Simulation summary

Within r2SCAN+rVV10 shifted to the HSE06 gap, C8H6Br2HgN4 (space group P21/c) is found to have a real part of the refractive index for E ∥ b at 589 nm of 1.86, a refractive index n for 589 nm light polarised at 39° to the c axis of 1.91 and an index of refraction at 589 nm along a principal axis tilted 43° from a of 2.20.
Within r2SCAN+U+rVV10 shifted to the HSE06 gap, KMnBr4 (space group P-1) is found to have a refractive index n for 589 nm light polarised at 23° to the c axis of 1.93, a refractive index at 589 nm for light polarized at 37° to b of 1.92 and an index of refraction at 589 nm along a principal axis tilted 49° from a of 2.25.